* trigonal Ag2F (10-10) on top of rock-salt NdN (100): r²SCAN+rVV10 with HSE06 band edges (remark: this method failed a lab check: a barrier's change between two metals on one substrate; 4f levels left out) Schottky barrier height for electrons 0.27 eV, Schottky barrier height for holes 0.22 eV
* GaN (10-10)–Rh interface: r²SCAN with HSE06 band edges (remark: this method failed its lab check) Schottky barrier height for electrons 1.58 eV, Schottky barrier height for holes 1.57 eV
* Si (110)–Cr3Si interface, with interfacial Ge: r²SCAN with HSE06 band edges (remark: this method failed its lab check) Schottky barrier height for electrons 0.42 eV, Schottky barrier height for holes 0.70 eV
* hexagonal Nb2GaC (0001) on top of cubic MgS (100): r²SCAN+rVV10 with HSE06 band edges (remark: this method failed a lab check: a barrier's change between two metals on one substrate) Schottky barrier height for electrons 0.01 eV, Schottky barrier height for holes 3.82 eV
* Si (111)–Hf3Ge2 interface: r²SCAN with HSE06 band edges Schottky barrier height for electrons 0.17 eV, Schottky barrier height for holes 0.95 eV
* NiSb on AlGaN2(0001): r²SCAN with HSE06 band edges (remark: this method failed its lab check) Schottky barrier height for electrons 1.70 eV, Schottky barrier height for holes 2.48 eV
* amorphous Ho0.6Ta0.4O1.9 on GaN: r²SCAN with hybrid band edges (remark: a learned potential made the glass; this method failed a lab check: barrier for electrons; 4f levels left out) conduction band offset (CBO, Ho0.6Ta0.4O1.9 relative to GaN) 1.592 eV
* P42/mnm RuO2(110) on Pca21 PtGeSe(010): r²SCAN+rVV10 with HSE06 band edges (remark: this method failed a lab check: a barrier's change between two metals on one substrate) Schottky barrier height for electrons 0.56 eV, Schottky barrier height for holes 0.33 eV
* Co (0001) on a lithium niobate-type LiTaO3 (10−10) substrate: r²SCAN+rVV10 with HSE06 band edges Schottky barrier height for electrons 1.38 eV
* AlN (000-1)–Ta2B interface: r²SCAN with HSE06 band edges (remark: this method failed its lab check) Schottky barrier height for electrons 1.83 eV, Schottky barrier height for holes 3.78 eV
* Rh (111) on a SiO2 (0001) (quartz type) substrate: r²SCAN+rVV10 with HSE06 band edges Schottky barrier height for electrons 2.84 eV
* Ga (010) on a BN (0001) (layered boron nitride type) substrate: r²SCAN+rVV10 with HSE06 band edges Schottky barrier height for electrons 3.37 eV
* amorphous Ta0.6B0.4O2.1 on 4H-SiC: r²SCAN with hybrid band edges (remark: a learned potential made the glass; this method failed a lab check: barrier for electrons) conduction band offset (CBO, Ta0.6B0.4O2.1 relative to 4H-SiC) 0.672 eV
* monoclinic NbSb2 (10-1) on top of orthorhombic Zr3N4 (100): r²SCAN+rVV10 with HSE06 band edges (remark: this method failed a lab check: a barrier's change between two metals on one substrate) Schottky barrier height for electrons 0.12 eV, Schottky barrier height for holes 1.84 eV
* N impurity on the Si site at the interface between C54-phase TiSi2(311) and Si(111), sheet concentration of 1.3×10¹⁴ atoms/cm²: r2SCAN (remark: another sort of site lies lower; an idealized interface; this method failed its lab check) Schottky barrier height for electrons, φBn 0.24 eV, hole Schottky barrier height 0.54 eV
* film of amorphous Sc0.7Si0.3O1.65 on Ge: r²SCAN with hybrid band edges (remark: a learned potential made the glass; this method failed its lab check) conduction band offset (CBO, Sc0.7Si0.3O1.65 relative to Ge) 3.12 eV, valence band offset (VBO, hole barrier) 3.101 eV